orthorhombic LaBS3 (space group Pna2_1) by time-dependent r²SCAN -> main peak of electron energy loss by TDDFT 22.4 eV
hexagonal Al3AsS6 (space group P6_3) by time-dependent LDA -> main peak of electron energy loss by TDDFT 18.0 eV
tetragonal InS4 (indium sulfide) (space group I-4) by time-dependent r²SCAN -> main peak of electron energy loss by TDDFT 16.6 eV
hexagonal lithium monoboride (space group P6_3/mmc) by time-dependent r²SCAN -> main peak of electron energy loss by TDDFT 14.3 eV
orthorhombic aluminum monosulfide (space group Pnma) by time-dependent r²SCAN -> main peak of electron energy loss by TDDFT 17.5 eV
orthorhombic Re2OsIr intermetallic (space group Pmm2) by time-dependent LDA -> main peak of electron energy loss by TDDFT 30.4 eV
LaAlS3 (space group Pnma) by time-dependent r²SCAN -> main peak of electron energy loss by TDDFT 22.2 eV
monoclinic BaCr5S8 (barium chromium sulfide) (space group C2/m) by time-dependent r²SCAN -> main peak of electron energy loss by TDDFT 22.8 eV